Calculated properties

LiMgPdSn-type MnFeCoSi
functional: DFT (r2SCAN)
bulk elastic modulus: 238 GPa

NaOsO3 in Pnma
functional: DFT (r2SCAN)
Na-site V_zz: -0.68 ×10²¹ V/m²
sodium electric field gradient (EFG) asymmetry parameter: 0.51
modulus of the sodium nuclear quadrupole coupling e²Qq/h: 1.72 MHz
highest nuclear quadrupole resonance frequency of sodium: 0.898 MHz